Computed values

pristine α-Al2O3(0001), Cl atom (bonded to B, and to Al of the surface; one of 2 alike) of intact adsorbed BCl3, surface coverage 0.73 nm⁻² by HSE06 ΔSCF on r2SCAN+rVV10 geometries (remark: its lab check passed, but had no case like this; at best metastable, as a reacted form is lower; a bond of the surface opens) -> core-level Cl 2p3/2 binding energy (from the vacuum level of the adsorbate-free surface, calibrated to one measured line) 205.59 eV
dried amorphous SiO2, with strained, exposed Si and 1.4 free OH per nm², Cl atom (bonded to Zr; one of 4 alike) of intact adsorbed ZrCl4, coverage 0.69 per nm² by HSE06 ΔSCF on r2SCAN+rVV10 geometries (remark: its lab check passed, but had no case like this; one small patch, and a learned potential made the glass; the surface is metastable, as it has a lower form; at best metastable, as a reacted form is lower) -> core-level Cl 2p3/2 binding energy (from the vacuum level of the adsorbate-free surface, calibrated to one measured line) 204.71 eV
Ru(0001), with a quarter layer of O in hcp hollows (2×2), Cl atom (bonded to Si, and to Ru of the surface) of intact adsorbed SiMe3Cl, coverage 0.99 per nm² by RPBE ΔSCF on r2SCAN+rVV10 geometries (remark: its lab check passed, but had no case like this; at best metastable, as a reacted form is lower) -> core-level Cl 2p3/2 binding energy (from the Fermi level, calibrated to one measured line) 199.59 eV